Computed values

With the study of adsorption in HSE06 (starting from r2SCAN's structures), we obtain for a (0001)-oriented Zr3N surface (#167) a HSE06 adsorption energy of H of -1.34 eV.
With r2SCAN meta-GGA, we obtain for RuMo17N36 (#8) a bulk elastic modulus of 344 GPa.
Calculations on CuHg2GaTe4 (I-42m) with r2SCAN meta-GGA yield a crystal density of 6.96 g cm⁻³, a decomposition energy ΔEd (compound minus competing phases) of 15 meV/atom and a cohesive energy Ec of 2.35 eV per atom.
Calculations on ordered Hg0.25Zn0.75Se (#121) with TASK yield a calculated Eg^dir − Eg (TASK) of 0.00 eV.
With r2SCAN+rVV10, we obtain for ZnVB4C16N16 (#164) a bulk elastic modulus of 21 GPa.
With DFT (PBEsol), we obtain for CuPt-ordered GaAlAs2 (R3m) a V/N of 22.8 Å³/atom.
Calculations on ordered W0.2Mo0.8 (#12) with r2SCAN meta-GGA yield a shear modulus G of 133 GPa and an E of 345 GPa.
Calculations on PdSi31B16P16 (C2) with r2SCAN meta-GGA yield a magnetization M of 0.03 μB/atom.
Calculations on Ba2CdBr6 (P21/c) with r2SCAN meta-GGA yield a V/N of 33.9 Å³/atom.
Calculations on ordered Ga0.0625Al0.9375SbO3 (#146) with optB86b-vdW yield a magnetization M of 0.00 μB/atom.
With r2SCAN+rVV10, we obtain for Hg8Cd7TaTe8S8 (#1) (remark: the magnetic order is undecided) a magnetization M of 0.00 μB/atom.
With r2SCAN+D4, we obtain for the (01-18) surface of Ga2Se3 (R-3m) (remark: perhaps lowered by a distortion) a surface energy per unit area of 0.25 J/m2.
With r2SCAN+rVV10, without spin-orbit coupling, over all directions, we obtain for Ag2SiTe2Se (#36) an effective mass of electrons of 0.15 m_e.
Calculations on a dilute Pt solute in epsilon-cobalt metal (#213) with r2SCAN meta-GGA yield a ΔH_sol(Pt on Co site) of -0.40 eV, a Co-site substitutional solution enthalpy of Pt at solute saturation of 0.07 eV and a volume change per Pt atom substituting for Co of 5.5 Å^3.
Calculations on CoSn(BO3)2 (R-3) with r2SCAN+U yield a calculated direct gap Eg^dir of 3.79 eV.
With r2SCAN meta-GGA, we obtain for LaScPt2Ge2 (P-3m1) a bulk elastic modulus of 122 GPa.